DFT results

[RPBE//r2SCAN+rVV10] pristine Cu(111), inhibitor layer of isopropanol (bound by iPrOH → C3H7O* + ½ H2), 1.48 nm² supercell (remark: r2SCAN+rVV10 missed its lab check on layers' densities and losses): full-layer coverage, until sites run out or further molecules gain over 0.5 eV less than the first = 2.7 molecules per nm²